Calculated properties

ωB97M-V/SMD//B3LYP-D4 with no outer waters run on [Hf(C9H6NO)(OH)5]²⁻ in aqueous solution, pentagonal bipyramidal, singlet, ligand bound by 1 phenolic O and 1 ring N; ligand, in any protonation state: 8-hydroxyquinolinate finished: q_IAO(Hf) = 1.60 e, intrinsic atomic orbital charge on the 8-hydroxyquinolinate ligand = -0.55 e, average IAO charge per hydroxide ligand = -0.61 e, intrinsic atomic orbital (IAO) charge of the most positive hydrogen = 0.372 e